SCAN+rVV10 gives a neutral Bi-on-Au antisite (BiAu) in rhombohedral Pd$_3$AuBi$_2$Sb$_6$ [R$\bar{3}$] (48-atom host supercell) a density of states within about 0.4 eV of the Fermi energy of 0.400 states/eV per atom.
DFT (LDA) predicts that VWB4 [Pmmm] has a density of states within about 0.4 eV of the Fermi energy of 0.481 states/eV per atom.
r2SCAN+rVV10 gives tetragonal Cr$_5$Ir$_4$ [I4/mmm] a density of states within about 0.4 eV of the Fermi energy of 1.151 states/eV per atom.
DFT-PBEsol predicts that orthorhombic Ta$_4$Re$_2$MoIr [Pmmm] has a density of states within about 0.4 eV of the Fermi energy of 0.500 states/eV per atom, a Voigt–Reuss–Hill shear modulus of 131.2 GPa, an E$_{Hill}$ of 341.2 GPa, a frequency of the highest optical mode at Γ in the computed cell of 251.7 cm⁻¹, a ν$_H$ of 0.301 and an aggregate compressional wave velocity V$_P$ of 5.065 km s⁻¹.
DFT-PBEsol gives a neutral Fe-on-Ni antisite (FeNi) in L12 Fe$_3$Ni (32-atom host supercell) (remark: doubtful) a density of states within about 0.4 eV of the Fermi energy of 1.445 states/eV per atom, a spin polarization P close to the Fermi level of 13.75 %, a total magnetic moment per cell of 41.9 Bohr magnetons and a largest atomic spin magnetic moment of 2.059 Bohr magnetons.
DFT-HSE06 predicts that Ti on the Sc site (TiSc) (next to 1 Pd, 4 Rh and 3 Zn) in rhombohedral Sc$_4$Rh$_2$PdZn [R$\bar{3}$m] (1 out of 16) has a density of states within about 0.4 eV of the Fermi energy of 0.463 states/eV per atom.
v2-sregTM predicts that As on the P site (AsP) in cubic Sr$_3$MgP [Pm$\bar{3}$m] (1 out of 8) has a density of states within about 0.4 eV of the Fermi energy of 0.880 states/eV per atom.
LAK predicts that orthorhombic Zr$_5$Al$_2$Sb [Fmmm] has a density of states within about 0.4 eV of the Fermi energy of 1.006 states/eV per atom.
TM predicts that tetragonal Sr$_2$Mg$_5$Si$_3$ [P4mm] has a density of states within about 0.4 eV of the Fermi energy of 0.296 states/eV per atom.
optB88-vdW gives monoclinic Sr$_3$Au$_2$Sn$_4$ [C2/m] a density of states within about 0.4 eV of the Fermi energy of 0.414 states/eV per atom.
DFT-r2SCAN gives P on the As site (PAs) (8-fold site) in tetragonal CaRh$_4$As$_3$ [P4/mmm] (1 out of 12) a density of states within about 0.4 eV of the Fermi energy of 0.429 states/eV per atom.
rMS-RPBEl gives monoclinic TaNb$_4$Se$_2$S$_2$ [C2/m] a density of states within about 0.4 eV of the Fermi energy of 0.503 states/eV per atom.